Computed values

With r2SCAN+rVV10 with HSE06 band edges, we obtain for N(S) in YSbS₃ (P2₁/m) (site 2e at 0.46 0.25 0.33, in the growth that favours it most) a formation energy in the +3 charge state with the Fermi level at the valence band maximum of 3.30 eV, a formation energy in the +2 charge state with the Fermi level at the valence band maximum of 2.35 eV, a formation energy in the +1 charge state with the Fermi level at the valence band maximum of 2.48 eV and a formation energy in the -1 charge state with the Fermi level at the valence band maximum of 3.08 eV.